Simulation summary

We ran r²SCAN+rVV10 on the ligand transfer O* + NbF5 → O-NbF4* + F*, which hands F to a top Mg atom (originally bonded to 5 O) on pristine MgO(100) surface (1.41 nm² cell) (remark: the saddle may be that of another motion) and found that its atomic charge of the reacting Mg atom at the transition state from Bader analysis is 1.76 e, its atomic charge of the reacting O atom at the transition state from Bader analysis is -1.43 e, its atomic charge of the reacting Nb atom at the transition state from Bader analysis is 3.00 e and its atomic charge of the reacting F atom at the transition state from Bader analysis is -0.91 e.